Ba2H6Pt [Cmce, orthorhombic] by an optimally tuned hybrid (PBE-based) => tuned share of exact exchange at short range 26.4 %, spread of the Wannier function that it's tuned on 2.74 Å²
AsRuTe [P21/c, monoclinic] by an optimally tuned hybrid (PBE-based) => tuned share of exact exchange at short range 4.1 %, spread of the Wannier function that it's tuned on 2.52 Å²
sulvanite Cu3NbTe4 [P-43m] by an optimally tuned hybrid (PBE-based) => tuned share of exact exchange at short range 23.3 %, spread of the Wannier function that it's tuned on 3.36 Å²
AsKLi2 [Pmmn, orthorhombic] by an optimally tuned hybrid (PBE-based) => tuned share of exact exchange at short range 34.9 %, spread of the Wannier function that it's tuned on 3.33 Å²